Calculated properties

| crystal | space group | system | functional | remark | result |
|---|---|---|---|---|---|
| eta-Ti3N2 | R-3m | - | PET-OMat-S (machine-learned potential) | - | average volume per atom 11.3 Å^3/atom |
| Ba3Sn2PbO9 | P-3m1 | - | DFT-PBEsol | - | average DOS within approximately ±0.4 eV of the Fermi level 0.321 states/eV per atom; Hill-averaged shear modulus GH 84.93 GPa; polycrystalline Young's modulus (Hill) 211.3 GPa; elastic stiffness constant C11 249.0 GPa; elastic stiffness constant C12 79.71 GPa; elastic stiffness constant C13 84.19 GPa |
| half-Heusler LiZnN | - | +1% uniaxial strain along [111] | PBEsol+D3 | without LO-TO splitting | ω_max(Γ) 505 1/cm |
| InAlSe2Te | Cm | +1.6% biaxial strain in the (001) plane, other dimensions held | DFT (LDA) | - | calculated band gap Eg 0.00 eV |
| Cu2ZnCl4 | P-42m | - | DFT-PBEsol | - | E_form -0.75 eV atom⁻¹ |
| HfTaTi2N4 | I4/mmm | on the lattice of HfZrTi2N4 | hybrid DFT (HSE06) | - | average DOS within approximately ±0.2 eV of the Fermi level 0.364 states/eV per atom |
| AuIrS2 | R-3m | - | optB88-vdW | - | min. optical phonon freq. at Γ (imag. as negative) 72.01 1/cm |
| HgBe5S3Se3 | P3m1 | - | BEEF-vdW | - | effective mass of electrons 0.48 mₑ |